With DFT-HSE06, we obtain for H_i in the interfacial region of SiO<sub>2</sub> on Si(110) (2.2 Å deep in the Si from interface 1, bonds to 2 Si at charge +1 vs. 1 Si at charge -1) (remark: one site in one model; a metastable level; this method missed its lab check; includes rebonding) an optical (vertical) transition level ε<sub>opt</sub>(-1→0) above the valence band edge of Si of 0.22 eV, a relaxation energy after the vertical transition from charge -1 to 0 of 0.40 eV and an offset ΔQ of the potential energy minima in the configuration coordinate diagram, 0/-1 of 4.8 amu^½ Å.